K2MgSiS4 in I-42m by HSE06 hybrid DFT (remark: doubtful: it includes the strain energy of another functional's geometry) → E_f -1.3 eV per atom
W3MoS2Se6 in P3m1, (0001)-plane biaxial strain: +1.5% by HSE06+D3(BJ) → calculated electronic band gap 0.7 eV
AgCuAl6 in Fm-3m by r2SCAN meta-GGA → a 7.930 Å, D_calc 4.439 g/cm3, average distance from each atom to its closest neighbor 2.804 Å
ScMnNi4 in F-43m by HSE06 hybrid DFT → net magnetic moment μ 1.0 μB/atom
Mg4RhAg in P4/mmm by N12 → N(E) within ~0.2 eV of EF 0.296 states/eV per atom, VRH shear modulus G 36.18 GPa, polycrystalline Young's modulus (Hill) 92.07 GPa, C11 101.6 GPa, C12 61.76 GPa, C13 54.83 GPa
MgZn3S2Se2 in Pm by HISS → calculated electronic band gap 3.4 eV
CdInAlTe4 in I-4 by r2SCAN meta-GGA (remark: without LO-TO splitting) → maximum zone-center phonon frequency (no LO-TO splitting) 312 cm-1
Hg4Se3Te in P3m1 by DFT (PBEsol) (remark: without LO-TO splitting) → maximum zone-center phonon frequency (no LO-TO splitting) 172 cm-1
CoMn3Ni4 in P4/mmm, +2.4% [110] uniaxial strain, lateral dimensions fixed by MEAM (force field) (remark: not the ground state; without LO-TO splitting) → maximum zone-center phonon frequency (no LO-TO splitting) 278 cm-1
BaZnBO3F in P-6, +3% equibiaxial strain in (11-20), other strain components zero by r2SCAN meta-GGA (remark: without LO-TO splitting) → maximum zone-center phonon frequency (no LO-TO splitting) 1218 cm-1
ZnS in I4/m by HSE06 hybrid DFT → calculated minimum direct energy gap 3.356 eV [lab value: ZnS (sphalerite, F-43m): band gap 3.54 eV (298 K)]
Ca2SiAl in Cmcm by PET-OMAD-S (machine-learned potential) → bulk modulus B0 48 GPa
LaYO3 (lanthanum yttriate) in P-3m1, [0001] axis strained uniaxially by +1% by DFT (PBEsol) → volume per atom 15 Å^3/atom
Ru4PtNi in Cmmm, keeping the Fe4PtNi lattice by r2SCAN meta-GGA (remark: without LO-TO splitting) → maximum zone-center phonon frequency (no LO-TO splitting) 296 cm-1
Sc2O2Se in P-3m1, [0001] axis strained uniaxially by -2% by PBEsol on HSE06 bands + spin-orbit coupling → isotropically averaged electron mobility μe at 300 K 59.09 cm²/Vs, longitudinal electron mobility (parallel to stress, 300 K) 49.04 cm²/Vs, average electron mobility perpendicular to the stress at 300 K 64.12 cm²/Vs, directionally averaged hole mobility at 300 K 65.26 cm²/Vs, longitudinal hole mobility μh (along the stress, T = 300 K) 13.26 cm²/Vs, μp (⊥ stress, avg., 300 K) 91.25 cm²/Vs
VNiSi in Imma by HISS → calculated electronic band gap 0.0 eV
In3Sn2 in P-3m1 by MACE-MPA-0 (machine-learned potential) → E_f 0.0 eV per atom
Li2Tl2STe3 in C2, (001)-plane biaxial strain: +1% by DD-r²SCANH+SOC → calculated minimum direct energy gap 1.363 eV
Ti2Nb2N3 in I4/mmm by HSE06 hybrid DFT → frequency of the lowest Γ-point optical mode (negative values denote imaginary frequencies) 134.1 cm-1
BaGaAlS4 in P4/nbm by DD-r²SCANH → calculated electronic band gap 4.7 eV
SrZnSi2N4 in I-4 by WC → electron band mass 0.33 m_0
Ti3Sn in Pm-3m, [111] axis strained uniaxially by +0.5% by vdW-DF-cx (remark: doubtful) → mean Fermi speed 1.889 10⁵ m/s
CaCo2SiGa in I4mm, on the lattice of CaCo2SiSb by BEEF-vdW → N(E) within ~0.2 eV of EF 0.598 states/eV per atom
HfZrTiSe6 in P312 by rVV10 (remark: doubtful: the gap is so narrow that the bands may be crossed or inverted) → calculated electronic band gap 0.0 eV
MgInBr2Cl in P4/mmm, [110] axis strained uniaxially by +3% by HSE06 hybrid DFT → volume per atom 29 Å^3/atom
Mo2SiC in Imm2 by DFT (PBEsol) → N(E) within ~0.2 eV of EF 0.536 states/eV per atom, mean Fermi speed 3.924 10⁵ m/s, VRH shear modulus G 134.6 GPa, polycrystalline Young's modulus (Hill) 350.0 GPa, VRH Poisson's ratio 0.300, aggregate compressional wave velocity VP 7.590 km s⁻¹
Ti6N in P-31m, (0001)-plane biaxial strain: +0.5% by PET-OMat-S (machine-learned potential) → elastic strain energy 0.586 meV atom⁻¹, avg. in-plane stress (+ = tension) 1.191 GPa
In2AlNSb2 in I-4m2 by DFT (PBEsol) → volume per atom 25 Å^3/atom
Pd3WS3Se2 in Cm by DFT (PBEsol) → E_f -0.1 eV per atom
CaAgInSi2 in I-4m2 by HSE06 hybrid DFT (remark: doubtful) → N(E) within ~0.2 eV of EF 0.218 states/eV per atom
KBrCl2 in R-3m, +3% shear strain between [1-100] and [0001] by DFT (PBEsol) (remark: without LO-TO splitting) → maximum zone-center phonon frequency (no LO-TO splitting) 273 cm-1
double perovskite Ba2MgTeO6 by PET-OMat-S (machine-learned potential) → VRH shear modulus G 68.09 GPa, polycrystalline Young's modulus (Hill) 169.3 GPa, C11 170.3 GPa, C12 79.47 GPa, C44 89.35 GPa, VRH Poisson's ratio 0.243